Computed values

[r2SCAN] Sc4N2Se3 (C2/m) (remark: doubtful): hole effective mass mh* harmonically averaged over directions = 0.708 m₀
[HSE06] Na2GaAlO4 (I-4): hole effective mass mh* harmonically averaged over directions = 2.708 m₀
[optPBE-vdW] MgBeHg4S6 (Cm): hole effective mass mh* harmonically averaged over directions = 0.330 m₀, MgHg2S3–BeHg2S3 mixing energy (Cmc21 endmembers as reference) = 6.767 meV atom⁻¹
[r2SCAN] FrK2NbO4 (I-42m): hole effective mass mh* harmonically averaged over directions = 2.889 m₀
[r2SCAN] Mg2Cd2Zn4Te3Se5 (Pm): hole effective mass mh* harmonically averaged over directions = 0.362 m₀, MgCdZn2Te4–MgCdZn2Se4 mixing energy (R3m endmembers as reference) = 35.50 meV atom⁻¹
[rev-vdW-DF2] WMoS3Se (Pm): hole effective mass mh* harmonically averaged over directions = 0.781 m₀
[HSE06] MgCdS2 (Cm): hole effective mass mh* harmonically averaged over directions = 0.592 m₀
[PBEsol] Cd2Al8As7PS2 (Pm): hole effective mass mh* harmonically averaged over directions = 0.291 m₀, median energy of optical transitions = 4.420 eV, CdAl4P4S–CdAl4As4S mixing energy (R3m endmembers as reference) = 1.462 meV atom⁻¹
[PBEsol] MgZn2HgTe4 (I-4): hole effective mass mh* harmonically averaged over directions = 0.175 m₀, GH = 17.35 GPa, polycrystalline Young's modulus (Hill) = 46.01 GPa, elastic stiffness constant C11 = 59.30 GPa, elastic stiffness constant C12 = 37.32 GPa, elastic stiffness constant C13 = 36.55 GPa
[PBEsol] Ba2SH2 (P-3m1): hole effective mass mh* harmonically averaged over directions = 0.651 m₀, GH = 19.94 GPa, polycrystalline Young's modulus (Hill) = 50.74 GPa, elastic stiffness constant C11 = 62.35 GPa, elastic stiffness constant C12 = 21.98 GPa
[rVV10] CaMgSbI (R-3m), 2D form, thickness of 2 layers: hole effective mass mh* harmonically averaged over directions = 0.310 m₀
[PBEsol] Ca5Bi2O2 (P4/mmm): hole effective mass mh* harmonically averaged over directions = 0.174 m₀, GH = 34.30 GPa, polycrystalline Young's modulus (Hill) = 85.12 GPa, elastic stiffness constant C11 = 89.95 GPa, elastic stiffness constant C12 = 54.00 GPa, elastic stiffness constant C13 = 25.30 GPa